| formula | symmetry | system | theory | result |
|---|---|---|---|---|
| Hf2N2Se | P-3m1 | (10-11) surface, 5.6 Å film | DFT-r2SCAN | avg. NN distance rNN 2.150 Å; distance between the top and bottom atomic planes of the slab 4.142 Å; shortest interatomic contact 1.962 Å |
| NaLiCl2 | R-3m | (11-20) surface, 11.3 Å film | DFT-PBEsol | avg. NN distance rNN 2.495 Å; distance between the top and bottom atomic planes of the slab 9.524 Å; shortest interatomic contact 2.338 Å |
| YInN2(1 0 0) | P4/nmm | 3.4-Å-thick slab | DFT-PBEsol | electron affinity χ 3.13 eV |
| W2S3Se | P3m1 | neutral W vacancy (next to 6 S), 24-atom cell, from the pure elements | PBE+D3(BJ) | defect formation enthalpy ΔHf 6.38 eV |